DFT results

WC run on Ga1 Li1 Pt1 Zr1 [F4̄3m, #216] finished: effective mass of electrons = 1.80 m_e